SrYAgSe3 (space group P2_1/m) by r²SCAN+rVV10 shifted to the HSE06 gap -> calculated E_onset − Eg 0.63 eV, optical absorption edge at 10 μm⁻¹ (direct transitions only) 3.31 eV, α_direct at λ = 589 nm 0.20 per μm, ideal PCE at 0.5 μm absorber thickness (direct transitions only) 12.5 %
Ba2Sr3Mg4 (space group P-3m1) by r²SCAN -> unscreened plasma frequency 2.52 eV, RMS Fermi velocity 3.21 ×10⁵ m/s, ρ·λ 27.1 ×10⁻¹⁶ Ω m², minimum unscreened plasma frequency 2.38 eV, Drude plasma energy (maximum over directions) 2.79 eV, best-axis ρλ 21.8 ×10⁻¹⁶ Ω m²
Na3InAs2 (space group P2_1/c) by HSE -> calculated minimum vertical gap between the valence and conduction bands 0.84 eV, calculated band-gap energy (incl. SOC) 0.78 eV
Ti2Zn5Ge (space group Pbam) by r²SCAN -> unscreened plasma frequency 3.88 eV, RMS Fermi velocity 4.58 ×10⁵ m/s, ρ·λ 17.2 ×10⁻¹⁶ Ω m², minimum unscreened plasma frequency 3.49 eV, Drude plasma energy (maximum over directions) 4.43 eV, best-axis ρλ 13.3 ×10⁻¹⁶ Ω m²
RbAcNb2O7 (space group P4/mmm) by r²SCAN -> cell volume per atom 15.6 Å³/atom
AlReCl8 (space group Cmcm) by r²SCAN+rVV10 -> E above hull 29 meV atom⁻¹, atomization energy per atom 3.45 eV/atom, calculated density 3.20 g/cm^3, formation energy E_f calculated with spin–orbit coupling (SOC) -1.225 eV/atom
Hf3Pt4Zn2 (space group C2/m) by r²SCAN -> unscreened plasma energy of the conduction electrons 3.28 eV, smallest principal value of unscreened ħω_p 2.81 eV, lowest plasmon excitation energy 13.53 eV, plasmonic figure of merit −ε′/ε″ at 633 nm 0.09, fraction of incident sunlight absorbed by an opaque specimen 45 %, daylight transmission at 10 nm thickness 31 %
Mn2Pt9Ga (space group P4/mmm) by r²SCAN -> cell volume per atom 14.9 Å³/atom
Ra2LuPoO6 (space group Fm-3m) by r²SCAN -> occupation n_5d per Lu atom 1.4, DOS-weighted average of E − EF over occupied Lu 5d states -3.74 eV, occupation n_4f per Lu atom 14, DOS-weighted average of E − EF over occupied Lu 4f states -2.99 eV, occupation n_6p per Po atom 1.5, DOS-weighted average of E − EF over occupied Po 6p states -5.61 eV
BiInTaO6 (space group P4_2nm) by r²SCAN -> volume-normalized absorption cross section of a small nanosphere in water (400–700 nm) 11 μm²/μm³, volume-normalized absorption cross section of a small nanosphere in water (700–1350 nm) 11 μm²/μm³
C10H12CdN10O4S2 (space group P2_1/c) by r²SCAN+rVV10 -> average atomic basin volume of cadmium from Bader analysis 15.5 Å³, average atomic basin volume of carbon from Bader analysis 8.4 Å³, average atomic basin volume of oxygen from Bader analysis 16.9 Å³, average atomic basin volume of nitrogen from Bader analysis 14.1 Å³, average atomic basin volume of hydrogen from Bader analysis 5.1 Å³, average atomic basin volume of sulfur from Bader analysis 30.5 Å³
Ca5Mg4 (space group C2/m) by r²SCAN -> interband imaginary permittivity ε″ at 3 eV 3.4, interband imaginary permittivity ε″ at 5 eV 2.8